Simulation summary

In<sub>6</sub>IrTeSe (space group P-62c, hexagonal) by DFT-PBEsol -> formation energy -0.1 eV per atom
BaSrCd2 (space group R3m) by MACE-MPA-0 (machine-learned potential) -> formation energy -0.2 eV per atom
Ba<sub>2</sub>Rh<sub>2</sub>Zn (space group R-3m, rhombohedral) by DFT-PBEsol -> formation energy -0.2 eV per atom
HfPdCu (space group I4mm, tetragonal) by PET-OMat-S (machine-learned potential) -> formation energy -0.5 eV per atom
VZrCN (space group R3m, rhombohedral) by rVV10 (remark: doubtful: it includes the strain energy of another functional's geometry) -> formation energy -1.0 eV per atom
Mg<sub>2</sub>AlNbO<sub>6</sub> (space group Fm-3m, cubic) by SevenNet-l3i5 (machine-learned potential) -> formation energy -2.3 eV per atom
rubidium calcium chloride (space group P4/mbm, tetragonal) by BEEF-vdW (remark: doubtful: it includes the strain energy of another functional's geometry) -> formation energy -2.4 eV per atom
plutonium monosulfide (space group Pm-3m, cubic) by SOGGA -> formation energy -1.7 eV per atom; vs lab value: PuS (Fm-3m): formation enthalpy -105 kcal/mol, or -2.2766 eV/atom (298 K)